DFT results

SiO2(101) (α-cristobalite, OSiMe3: 2.4 nm⁻², OH: 2.4 nm⁻²), surface O atom (bonded to H and Si, and to Al of the adsorbate; 3.4 Å below the adsorbate-free surface's top heavy atom) beside intact adsorbed AlMeCl2, surface concentration Γ = 0.61 nm⁻²
functional: PBEsol ΔSCF on r²SCAN+rVV10 geometries
remark: its lab check passed, but had no case like this; one of several forms of this termination
BE(O 1s) relative to E_vac of the surface prior to adsorption (single-line experimental calibration): 539.31 eV
O 1s binding energy shift relative to the substrate peak: 2.09 eV

hydroxylated m-HfO2(-111) slab with 2.3 singly coordinated and 2.3 bridge-bonded OH groups per nm² of surface, O atom (in C6H14O3V; bonded to C and V, and to Hf of the surface; one of 2 alike) of the adsorbed product of the step O-H* + VO(OiPr)3 → O-VO(OiPr)2* + iPrOH, surface concentration Γ = 0.76 nm⁻²
functional: HSE06 ΔSCF on r²SCAN+rVV10 geometries
remark: its lab check passed, but had no case like this; the product may have lower forms
BE(O 1s) relative to E_vac of the surface prior to adsorption (single-line experimental calibration): 536.71 eV
O 1s binding energy shift relative to the substrate peak: 1.52 eV

bare (-111) surface of monoclinic ZrO2, O atom (bonded to Mo) of intact adsorbed MoOCl4, surface concentration Γ = 0.75 nm⁻²
functional: r²SCAN ΔSCF on r²SCAN+rVV10 geometries
remark: its lab check passed, but had no case like this; partly dissociated, with a bond stretched by over 18%
BE(O 1s) relative to E_vac of the surface prior to adsorption (single-line experimental calibration): 536.60 eV
O 1s binding energy shift relative to the substrate peak: 1.45 eV
initial-state contribution to the O 1s core-level shift relative to the substrate peak: 1.79 eV
core-hole screening contribution to the O 1s BE shift relative to the substrate signal: -0.34 eV